zinc-blende gallium phosphide, cobalt on the gallium site (Co_Ga), μ_tot(q = 0) = 2 μB, μ_tot(q = -1) = 3 μB by HISS (remark: depends on the cell's size; such values missed their lab check) => effective phonon energy (charge 0, along the 0/-1 configuration coordinate) 19 meV, relaxation energy (charge -1, from the geometry of charge 0) 0.07 eV, Huang Rhys factor (charge -1, from the geometry of charge 0) 2.5, effective phonon energy (charge -1, along the 0/-1 configuration coordinate) 23 meV, emission width at 0 K (electron capture at charge 0) 0.12 eV
tungsten carbide (P-6m2, hexagonal), vacancy-assisted iron migration, substitutional on the W site, paired with a W vacancy, chemical potentials limited by the elemental phases or spontaneous vacancy formation, competing compounds neglected by optB86b-vdW on r²SCAN geometries (remark: the same calculation in r2SCAN missed its lab check; diffusion in real samples may be far faster) => activation energy of diffusion with equilibrium vacancies (W-rich) 10.04 eV, activation energy of diffusion with equilibrium vacancies (C-rich) 9.55 eV
single Cu adatom on one layer of pseudomorphic Co on Rh(111) by transition-state theory on r²SCAN+rVV10 with PBEsol's prefactor (remark: not checked against measurements; the search for paths was incomplete; a lower site may have been missed; the added element's arrangement is assumed; only a scale, as the barrier is under 3 kT) => rate per path of hopping in the easiest direction (25 °C) 1.1e+12 s⁻¹, rate per path of hopping in the easiest direction (100 °C) 1.3e+12 s⁻¹, rate per path of hopping in the easiest direction (250 °C) 1.5e+12 s⁻¹, rate per path of hopping in the easiest direction (400 °C) 1.7e+12 s⁻¹
hafnium oxide (Pca21, orthorhombic), carbon-magnesium pair (C_O–Mg_Hf), charge -1, at a 3-fold site of O, C1 symmetry, local vibrational mode: the only one, mainly a stretch of O-C by DFT-r2SCAN (remark: its lab check passed, but had no case like this) => harmonic wavenumber 953 cm-1, harmonic wavenumber (¹³C in place of ¹²C at the defect's C) 929 cm-1, harmonic wavenumber (¹⁸O in place of ¹⁶O at an O 1.43 Å from the defect's C) 936 cm-1
initially bare Si0.5Ge0.5(100), with buckled dimers (p(2×2)), after adsorbing 0.8 O per nm², removal of one surface atom as SiO(g), 1.23 nm² cell by HSE06//r²SCAN+rVV10 (remark: not checked against measurements; a rebuilt layer, which a real surface needn't reach; an upper bound; one random arrangement of the alloy) => removal energy (at the easiest site found, with any ligands taken from the surface) 3.94 eV
(La, N) co-substituted perovskite BaZrO3 (1 La on Ba sites and 1 N on O sites per 8 formula units), lowest-energy configuration found, zero stress, space group P1, pseudocubic axes a ≤ b ≤ c, single-domain response at 0 K and constant strain by DFT (LDA) (remark: not checked against measurements; functionals disagree on whether it's polar; the cell is polar, so this may be a frozen ferroelectric's response) => permittivity between fields of ±1 MV/cm (along b) 60.8, polarization induced by 1 MV/cm (along b, in the stiffer sense) 4.46 μC/cm², energy density stored at 1 MV/cm (along b, in the stiffer sense) 2.09 J/cm³, polarization induced by 1 MV/cm (along b, in the softer sense) 6.14 μC/cm², energy density stored at 1 MV/cm (along b, in the softer sense) 2.45 J/cm³
H_i defect in amorphous In-Sn-Zn oxide, cation ratio In:Sn:Zn = 4:1:1, site average by HSE06 (relaxed in HSE06) + transition-state theory with r²SCAN prefactors (remark: a learned potential made the glass; not checked against measurements; only 5 of 18 sites gave a value; in r2SCAN it would probably ionise first at some sites; a larger cell would probably lower r2SCAN's barrier at most sites) => log10 of the lowest-barrier hop's rate per second (charge -1, from H on metal to a hydroxyl, at 100 °C) 3.6, log10 of the lowest-barrier hop's rate per second (charge -1, from H on metal to a hydroxyl, at 250 °C) 6.4, log10 of the lowest-barrier hop's rate per second (charge -1, from H on metal to a hydroxyl, at 400 °C) 8.1
boron arsenide (F-43m, cubic), interstitial Be at the core of the 30° Shockley partial dislocation with B core atoms, Burgers vector 1/6⟨112⟩, line along ⟨110⟩, glide plane (111), core structure: glide set, with its core atoms paired along the line, one defect per 13.5 Å of line by DFT-r2SCAN (remark: this method missed its lab check in Si) => binding energy to the dislocation (positive if they attract, charge 0) 3.44 eV
IrO2 (P42/mnm), cleavage on the (110) plane, rutile-type structure, cut between atomic planes 0.74 Å apart, with O outermost on both sides by DFT-r2SCAN (remark: not checked against measurements; may be of another magnetic state) => relaxed work of separation (both faces together, in the 1×1 cell) 3.54 J/m², rigid work of separation (both faces together, unrelaxed) 3.69 J/m², peak traction (in rigid separation) 34.5 GPa, opening at the peak traction 0.37 Å, rigid work of separation per broken bond 2.31 eV
Al/Ru-terminated RuAl(110) with adsorbed PH3 by detailed balance with unit sticking on rev-vdW-DF2 (remark: this method missed its lab check on binding energies; some starts fell apart, so it may be short-lived) => log10 of the desorption rate constant in s⁻¹ (200 °C) -2.0, log10 of the desorption rate constant in s⁻¹ (300 °C) 1.0, log10 of the desorption rate constant in s⁻¹ (400 °C) 3.1
B4 zinc oxide, lead on the zinc site (Pb_Zn), μ_tot(q = +1) = 1 μB, μ_tot(q = 0) = 0 μB by DD-r²SCAN + one-dimensional multiphonon theory with HSE06 coupling (remark: other routes probably dominate; depends on where the coupling is taken; such values missed their lab check badly, and real capture can be far faster) => direct multiphonon capture cross-section at 300 K (hole capture at charge 0) 1.9e-21 cm²
added hydrogen atom in amorphous Ru80P20, without quantum tunnelling, averaged across cells by r²SCAN + harmonic transition-state theory (remark: this method missed its lab check on diffusion barriers; for H in metallic glasses such barriers are mostly above the measured ones; a learned potential made the glass; may be off by several orders of magnitude) => log10 of the diffusivity in m²/s (25 °C) -18.4, log10 of the diffusivity in m²/s (100 °C) -16.0, log10 of the diffusivity in m²/s (400 °C) -11.8
short-circuited TiN(111)/Al0.67Sc0.33N(0001)/TiN(111) capacitor with a wurtzite film and Ti-terminated electrodes, 8 cation planes thick, ordered alloy with zigzag chains of the rarer cation, rock-salt TiN strained to fit the film, abrupt single-domain model, with Sc in place of all the outermost cations at its top interface, polarized toward the top interface by RPBE on r²SCAN+rVV10 geometries (remark: not checked against measurements; the electrode is strained by up to 5.6%) => shift of the top interface's electron barrier from the stoichiometric interface's -0.32 eV
Pt2Al3 (P-3m1, trigonal), suspended 1.25 nm diameter [0001]-oriented nanowire, periodic Al24Pt16 cell of 40 atoms, current parallel to the wire at 300 K, weighted by atomic-sphere projections by DFT-r2SCAN => share of the ballistic conductance (on the undercoordinated atoms) 68.0 %
amorphous In-Ga-Zn oxide (In:Ga:Zn = 1:2:1), O atom (bonded to 1 In, 1 Ga and 1 Zn; 3.23 Å from the defect) at interstitial H (charge +1; as a hydroxyl; nearest metals Ga at 2.4 Å, Ga at 2.8 Å, Ga at 2.8 Å, Zn at 2.8 Å and Ga at 2.9 Å) by DFT-r2SCAN (remark: not checked against measurements; a learned potential made the glass; includes a lasting rearrangement of the glass; without the cell's charged background, about 0.2 eV higher per unit of positive charge; with the core hole its sign may differ) => initial-state O 1s binding-energy shift (relative to its element's mean in the defect-free film) 0.35 eV, initial-state O 1s binding-energy shift (relative to the same atom without the defect) -0.01 eV
Ge(001)-2x1:H, reaction SnCl4(g) + H* → SnCl3* + HCl(g) (exchange with a surface group; the two bonds swap partners) at a surface Sn atom next to Ge, 2.56 nm² supercell by HSE06-D3(BJ)//r²SCAN+rVV10 (remark: not checked against measurements) => adsorption energy before reaction (negative if bound) -0.62 eV, reaction energy (from the separated reactants to the separated products) -0.96 eV, reaction energy (from the separated reactants to the adsorbed products, before desorption) -1.14 eV, desorption energy of the gaseous product 0.19 eV
gallium antimonide (F-43m, cubic), tensile axis ∥ [221], all other σij = 0 by HSE06 on r²SCAN geometries (remark: on a coarse k-mesh that may miss the band edges) => band gap (at r2SCAN's highest stress) 0.00 eV
stepped Si(001)-(2×1) with rebonded SB steps, H-terminated except at the reaction site, reaction GeCl4(g) → GeCl3* + Cl* (dissociative adsorption) at the two atoms of the upper terrace's last dimer (bare Si and bare Si), 4.73 nm² supercell by r²SCAN+rVV10 (remark: not checked against measurements) => adsorption energy before reaction (negative if bound) -0.36 eV, reaction energy (from the separated reactants to the product) -3.18 eV
Ge-Si bond breaking by HF(aq) in SiGe modeled as a Ge(SiH3)(OH)2-SiH3 cluster, 4 additional explicit water molecules, 1 M etchant, direct pathway without adduct formation by PBE0-D3(BJ)/SMD//B3LYP-D4 (remark: this method missed its lab check) => Gibbs energy of the reactant complex relative to the separated reactants (25 °C) 15.5 kJ/mol, Gibbs energy of the first transition state relative to the separated reactants (Ge-F forms and Ge-Si breaks, 25 °C) 144.9 kJ/mol, Gibbs energy of the intermediate relative to the separated reactants (with the bond broken and a new group on the center, 25 °C) 140.5 kJ/mol, Gibbs energy of the second transition state relative to the separated reactants (2 H transfers, 25 °C) 140.9 kJ/mol, Gibbs energy of the product complex relative to the separated reactants (25 °C) -0.9 kJ/mol
bare m-ZrO2(001) surface, ordered monolayer of the alcohol C4H10O (R-OH → RO* + H*, R = butyl, H* on a surface anion), areal density 2.48 nm⁻², 2-molecule supercell by optB88-vdW on rev-vdW-DF2 geometries (remark: not checked against measurements; the surface may rebuild to a lower form) => reaction energy per molecule (from the uncoated surface and the gas, negative if favourable) -2.45 eV
Na-doped CdTe (F-43m, 9.0×10²⁰ cm⁻³, 6.25% of Cd sites substituted), neutral dopant in a periodic supercell, lattice parameters fixed at undoped r2SCAN+rVV10 values, -43m site symmetry by DFT-r2SCAN (remark: not checked against measurements) => mean nearest-neighbor distance of Na 2.927 Å, displacement of Na from the lattice site 0.00 Å, mean nearest-neighbor distance of the replaced atom in the undoped host 2.822 Å
boron nitride (F-43m, cubic), boron-on-nitrogen antisite (B_N), μ_tot(q = +1) = 1 μB, μ_tot(q = 0) = 2 μB by DFT-r2SCAN (remark: the spin is unsure; this method missed its lab check) => transition level above valence band (+1/0) 0.81 eV, transition level below conduction band (+1/0) 4.19 eV
clean InP(110) surface, C atom (bonded to 3 F and C; one of 2 alike) of intact adsorbed hexafluoroacetylacetone (enol), θ = 0.68 nm⁻² by PBEsol ΔSCF on r²SCAN+rVV10 geometries (remark: not checked against measurements; less sure, as electrons probably drifted into a level that the hole pulls down) => core-level C 1s binding-energy shift (relative to C bonded to 3 F and C in gaseous Hhfac, a mean over 2 such atoms) -2.30 eV
clean InAs(110), reaction GaCl3(g) → GaCl2* + Cl* (dissociative adsorption; GaCl2 goes to the As atom and Cl to the In atom) at two bonded surface atoms (bare In and bare As), 1.57 nm² cell by r²SCAN+rVV10 (remark: not checked against measurements) => adsorption energy before reaction (negative if bound) -2.31 eV, reaction energy (from the separated reactants to the product) -1.77 eV